Calculated properties

Calculations on lanthanum palladium platinum oxide (La2PdPtO6) (C2/m, No. 12) with r2SCAN (remark: has imaginary modes) yield a most imaginary phonon frequency of -44 cm-1, a highest phonon frequency of 669 cm-1 and a highest longitudinal phonon frequency at gamma of 669 cm-1.

Calculations on lithium gadolinium antimonide (Li3GdSb2) (P-3m1, No. 164) (at 600 K) with r2SCAN yield a lattice thermal conductivity (a) of 2.3 W/(m K), a lattice thermal conductivity (b) of 2.3 W/(m K) and a lattice thermal conductivity (c) of 2.1 W/(m K).